| Formula | Space group | Method | Remark | Result |
|---|---|---|---|---|
| Al$_4$Sb$_3$P | #74 | HSE | - | formation energy referenced to the P42/mnm phases of AlP and AlSb 43.44 meV atom⁻¹ |
| ScInCrO$_6$ | #42 | LDA+U | doubtful: it includes the strain energy of another functional's geometry | formation energy referenced to the I$\bar{4}$2m phases of In$_2$CrO$_6$ and Sc$_2$CrO$_6$ 20.87 meV atom⁻¹ |